{"compound": "VCr7", "space_group": "I4/mmm", "method": "DFT-PBEsol", "remark": "without LO-TO splitting", "ω_max(Γ) [1/cm]": 350}
{"compound": "Ru3Cd7", "space_group": "Im-3m, cubic", "method": "SevenNet-0 (machine-learned potential)", "remark": "without LO-TO splitting", "ω_max(Γ) [1/cm]": 252}
{"compound": "Ta4WC4", "space_group": "I4/m, tetragonal", "method": "MACE-MPA-0 (machine-learned potential)", "remark": "without LO-TO splitting", "ω_max(Γ) [1/cm]": 648}
{"compound": "C10H6As4O4", "space_group": "Fmmm", "method": "rVV10", "remark": "without LO-TO splitting", "ω_max(Γ) [1/cm]": 3390}